Simulation summary

MgFePt₂ (P4/mmm, no. 123) (+1% biaxial strain parallel to (001), zero out-of-plane strain) was studied in hybrid DFT (HSE06), where its lowest zone-center optical phonon frequency (negative if imaginary) equals 72.58 cm^-1.
HgCd₃Se₄ (P4̄3m, no. 215) (at the lattice parameters of HgZn₃Se₄) was studied in hybrid DFT (HSE06), where its lowest zone-center optical phonon frequency (negative if imaginary) equals -34.23 cm^-1.
When V2O5 (Pmmn) is measured, the electronic permittivity is 4 and the refractive index is 2.42. Within DFT (PBEsol), B-vanadium pentoxide (C2/c, no. 15) is found to have a lowest zone-center optical phonon frequency (negative if imaginary) of 112.3 cm^-1, a mean clamped-ion dielectric constant of 9.142 and a polarization-averaged long-wavelength refractive index of 3.024.
Ag₂NaTa₃O₉ (P3̄m1, no. 164) was studied in r2SCAN+D3(BJ)-ATM, where its lowest zone-center optical phonon frequency (negative if imaginary) equals -64.22 cm^-1, its mean clamped-ion dielectric constant equals 5.379, its polarization-averaged long-wavelength refractive index equals 2.319 and its extraordinary minus ordinary refractive index equals -0.009.
Within DFT (PBEsol), Ba₃TiSe₅ (I4/mcm, no. 140) is found to have a lowest zone-center optical phonon frequency (negative if imaginary) of 41.52 cm^-1.
Ba₂Au (P3̄m1, no. 164) was studied in optB86b-vdW, where its lowest zone-center optical phonon frequency (negative if imaginary) equals 61.44 cm^-1.
CaCdAl₄ (F4̄3m, no. 216) was studied in DFT (PBEsol), where its lowest zone-center optical phonon frequency (negative if imaginary) equals 66.02 cm^-1 and its electron mean free path at 300 K equals 5.851 nm.
TiFeNiAl (F4̄3m, no. 216) (+4.5% biaxial strain parallel to (001), zero out-of-plane strain) was studied in PET-OMat-S (machine-learned potential), where its lowest zone-center optical phonon frequency (negative if imaginary) equals 166.4 cm^-1.
VAuAl (P6₃/mmc, no. 194) was studied in DFT (r2SCAN) (remark: not the ground state), where its lowest zone-center optical phonon frequency (negative if imaginary) equals 78.89 cm^-1.
Nb5TaIr2 (P-4m2) was studied in SevenNet-l3i5 (machine-learned potential), where its lowest zone-center optical phonon frequency (negative if imaginary) equals 45.64 cm^-1.
Ti₂RuNiAl₂ (P6̄m2, no. 187) was studied in DFT (PBEsol), where its lowest zone-center optical phonon frequency (negative if imaginary) equals -66.71 cm^-1.
Within PET-OMat-S (machine-learned potential), Pb₃HgS₂Te₂ (P3m1, no. 156) (at the lattice parameters of Cd₃HgS₂Te₂) is found to have a lowest zone-center optical phonon frequency (negative if imaginary) of -25.67 cm^-1.
Within rigid-ion Morse (force field), Mg₃ZnSi₂O₈ (Cm, no. 8) ([001] axis strained uniaxially by +3%) is found to have a lowest zone-center optical phonon frequency (negative if imaginary) of 76.19 cm^-1.
AgLa2Y (P4mm) was studied in DFT (PBEsol), where its lowest zone-center optical phonon frequency (negative if imaginary) equals 61.74 cm^-1.
Within DFT (r2SCAN), InB₃Sb₂As₂ (Amm2, no. 38) is found to have a lowest zone-center optical phonon frequency (negative if imaginary) of -26.09 cm^-1.
Within DFT (PBEsol), SrPd₇ (Fm3̄m, no. 225) is found to have a lowest zone-center optical phonon frequency (negative if imaginary) of 86.56 cm^-1, an EPC constant λ of 0.278 and an electron mean free path at 300 K of 5.646 nm.
Ta2VB4 (Immm) was studied in DFT (PBEsol), where its lowest zone-center optical phonon frequency (negative if imaginary) equals 156.7 cm^-1, its EPC constant λ equals 0.352 and its electron mean free path at 300 K equals 8.719 nm.
Within DFT (PBEsol), Sc2Ni2Si (Immm) (-0.75% biaxial strain in the (001) plane) is found to have a lowest zone-center optical phonon frequency (negative if imaginary) of 162.4 cm^-1.
Within r2SCAN+rVV10, TlCdFBr₂ (P2₁/m, no. 11) (+0.5% (001) biaxial strain) is found to have a lowest zone-center optical phonon frequency (negative if imaginary) of 35.98 cm^-1.
HfAgPtPd (Pmmm, no. 47) was studied in SevenNet-l3i5 (machine-learned potential) (remark: doubtful: it relaxed to a cell whose proportions differ from the given one's by over 8%), where its lowest zone-center optical phonon frequency (negative if imaginary) equals 68.18 cm^-1.
silver zinc tin sulfide (Pc, no. 7) was studied in PET-OMAD-S+D3(BJ) (machine-learned potential), where its lowest zone-center optical phonon frequency (negative if imaginary) equals 27.15 cm^-1.
Within hybrid DFT (HSE06), Fe₄HfSi₃ (P4/mmm, no. 123) (-3% biaxial strain parallel to (001), zero out-of-plane strain) is found to have a lowest zone-center optical phonon frequency (negative if imaginary) of 194.7 cm^-1.
Sc₂AlN₃ (I4/mmm, no. 139) (+2.25% [001] uniaxial strain, lateral dimensions fixed) was studied in GAM, where its lowest zone-center optical phonon frequency (negative if imaginary) equals -81.78 cm^-1.
Within PET-OMat-S (machine-learned potential), Co2NiIn2 (R3m) is found to have a lowest zone-center optical phonon frequency (negative if imaginary) of 111.4 cm^-1.